Calculations on reacted SiH3(NMe2) (split into C2H7NSi (on Al and Ru) and 2 × H (on Ru)) on bare RuAl(110) (coverage 1.00 per nm²) with r2SCAN on r2SCAN+rVV10 geometries (remark: other products may be lower) yield a work function with the adsorbate of 4.19 eV. With r2SCAN, we obtain for Ba2Cu3P4 (space group No. 72) (after r2SCAN structural relaxation, unit cell with c < a < b) a product ρλ of resistivity and mean free path (constant mean free path, along a) of 23.6 ×10⁻¹⁶ Ω m², a product ρλ of resistivity and mean free path (constant mean free path, along b) of 39.2 ×10⁻¹⁶ Ω m², a product ρλ of resistivity and mean free path (constant mean free path, along c) of 29.1 ×10⁻¹⁶ Ω m² and a product ρλ of resistivity and mean free path (constant mean free path, from the conductivity's mean over directions) of 29.4 ×10⁻¹⁶ Ω m². Calculations on the third transition state in the aqueous oxidation of the Si-H bond of Si(SiH3)(NH2)(OH)-H (a cluster model of silicon with nitrogen) by H2O2 (3 further explicit waters, etchant at 1 mol/L, multistep oxidation; at this point: H-O forms, Si-H breaks, O-O breaks and 2 H transfers) with ωB97M-V/SMD//B3LYP-D4 (remark: probably too high, as this functional overestimates saddles with a long O-O bond) yield a Si-H Wiberg bond order (bond to the leaving group) of 0.49, an intrinsic atomic orbital charge on the central Si of 1.28 e and an intrinsic atomic orbital charge on the leaving H of -0.13 e. Calculations on gaseous RuH3⁻ (singlet, anion of: ruthenium trihydride) with r2SCAN-D4//ωB97X-D3(BJ) (remark: a ground state's spin is unsure) yield an electronic energy of the triplet relative to the singlet of 0.13 eV and an electronic energy of the quintet relative to the singlet of 0.53 eV. Calculations on the gas-phase dissociative electron attachment e⁻ + GeH2F → GeHF⁻ + H with B2GP-PLYP-D3(BJ)//ωB97X-D3(BJ) (remark: not checked against measurements) yield a thermochemical threshold energy at 0 K of 0.91 eV. With PBEsol, we obtain for Pca2₁ HfO2 with 3.12% Ca on cation sites, compensated by vacancies on 1.56% of O sites ((001)-oriented film at +1% epitaxial strain, biaxial, one Hf31CaO63 special quasirandom structure, uniform switching through the Pbcm phase, oxygen ions passing through the cation planes) (remark: not checked against measurements) a switching barrier of 168.7 meV per formula unit, an energy of the reversed state relative to the start, with the dopants left in place of -0.1 meV per formula unit and a spontaneous polarization (half the charge switched along c) of 67.1 μC/cm². With r2SCAN, we obtain for a free-standing (111) slab, 0.71 nm thick, of Al3Sc (space group No. 221) (slab of 3 atomic layers, ordered H adlayer (3.5 atoms/nm²) on the top surface, 300 K, transport along [1-21]) (remark: not checked against measurements) a ballistic conductance per width (Fermi level shifted by -0.2 eV) of 4.20 G₀/nm, a ballistic conductance per width (Fermi level shifted by -0.1 eV) of 3.46 G₀/nm, a ballistic conductance per width (Fermi level shifted by +0.1 eV) of 3.24 G₀/nm and a ballistic conductance per width (Fermi level shifted by +0.2 eV) of 4.42 G₀/nm. Calculations on the hcp Ru (10-12)[1-210] symmetrical tilt grain boundary containing S (taking the place of ruthenium atoms, 1.46 solute atoms per square nanometre) with LAK + Landauer transport (remark: the same calculation in r2SCAN missed its lab check on pure metals' clean boundaries; may not be converged) yield a specific resistance added to the clean boundary's of 0.041 fΩ m², a specific resistance of 0.591 fΩ m², a mean electron reflection probability of 50.8 % and a Landauer conductance per area of 0.8599 ×10¹⁵ S/m². With r2SCAN, we obtain for an O atom (neighbours Ga at 1.81 Å (which has 4 O), Ga at 1.81 Å (4 O); 2.89 Å from the defect) at an O vacancy (charge 0; the missing O was bonded to 3 Ga; nearest metals Ga at 1.4 Å, Ga at 1.5 Å, Ga at 2.3 Å, Ga at 3.2 Å and Ga at 3.6 Å) in amorphous Ga2O3 (a-Ga2O3) (remark: not checked against measurements; a learned potential made the glass; with the core hole its sign may differ) an initial-state O 1s binding-energy shift (relative to its element's mean in the defect-free film) of -0.69 eV and an initial-state O 1s binding-energy shift (relative to the same atom without the defect) of -0.65 eV. With ωB97M-V/SMD//B3LYP-D4, we obtain for the second transition state in the aqueous cleavage of the Si-C bond of Si(OH)F2-CH2SiH3 (a cluster model of SiC or SiCO) by F⁻ (3 further explicit waters, etchant at 1 mol/L, associative path; at this point: Si-O forms, Si-C breaks and H transfer) a Si-C Wiberg bond order (bond to the leaving group) of 0.32, an intrinsic atomic orbital charge on the central Si of 1.94 e, an intrinsic atomic orbital charge on the leaving C of -1.10 e and a Si-O Wiberg bond order (forming bond) of 0.42. With r2SCAN, we obtain for V_O with added H near the a-SiO2/a-InGaZnO4 interface (model 2) (depth in a-SiO2 = 1.7 Å, relative to interface 1) (remark: one site in one model; shallow levels aren't counted; the passivant doesn't stay bonded at the defect; includes a wider rearrangement of the stack) a stable charge across the gap of amorphous InGaZnO4 of 3 e. Calculations on wurtzite AlN containing 16.7 at.% yttrium relative to total cations (film orientation (0001), +2% biaxial strain, single quasi-random Al40Y8N48 supercell, mono-domain) with PBEsol (remark: the same calculation in r2SCAN+rVV10 missed its lab check) yield a piezoelectric constant d33,f of a clamped film (along its normal) of 10.03 pm/V. Calculations on the reaction Si-H + HF → Si-F + H2 of one molecule with one Si-H bond in a-SiN:H ([H] = 20 at.%, cell composition Si44N62H26) (one bond (r = 1.48 Å) selected for low E_TS, attacked Si with r(Si–H) = 1.48 Å and r(Si–N) = 1.71/1.76/1.79 Å, leaving H CN = 1 (Si)) with r2SCAN+rVV10 (remark: not checked against measurements; the glass is a bond-switching model) yield an energy of the molecule beside the bond before it reacts (relative to the free gas and the empty glass) of -0.93 eV. Calculations on an isolated neutral O–F atom pair (lowest-lying state found, rV(r)/(Z_1Z_2) in atomic units) with scalar-relativistic r2SCAN (remark: not checked against measurements) yield a screening function (0.8 Å apart) of 0.0177, a screening function (0.9 Å apart) of 0.00850, a screening function (1 Å apart) of 0.00290, a screening function (1.1 Å apart) of -0.000404 and a screening function (1.2 Å apart) of -0.00224. Calculations on SiH3(NMe2) adsorbed on bare θ-TaN(0001), ending in Ta (coverage 1.12 per nm², reacted: split into SiH2 (on Ta), H (on Ta) and C2H6N (on Ta), 1 Si-H and 1 Si-N bonds opened) with vdW-DF2 (remark: the same calculation in r2SCAN+rVV10 missed its lab check; the surface is metastable, as it has a lower form; other products may be lower) yield a reactive adsorption energy from the gas (negative if exothermic) of -3.45 eV. Calculations on the gas-phase reaction Ta(NtBu)(NMe2)3 → Ta(NtBu)(NMe2)2 + NMe2 with ωB97M(2)//PBE0-D3(BJ) (remark: not checked against measurements) yield a bond dissociation enthalpy at 298 K of 390.6 kJ/mol.